| Formula | Case | Functional | Remark | Work function shift relative to the uncoated surface [eV] |
|---|---|---|---|---|
| bare (111)-oriented nickel surface | ordered monolayer of the phosphonic acid C10H6F17O3P (R-PO(OH)2 → RPO3H* + ½ H2, R = 1H,1H,2H,2H-perfluorodecyl), packing density 2.4 molecules/nm², 1 per supercell | optB88-vdW on rev-vdW-DF2 geometries | this kind of calculation missed its lab check; such changes were mostly too negative; noisy by about 0.05 eV | 0.23 |
| bare (110)-oriented tantalum surface | ordered monolayer of the phosphonic acid C2H7O3P (R-PO(OH)2 → RPO3H* + ½ H2, R = ethyl), packing density 5.21 molecules/nm², 2 per supercell | BEEF-vdW on rev-vdW-DF2 geometries | this kind of calculation missed its lab check; such changes were mostly too negative | -2.75 |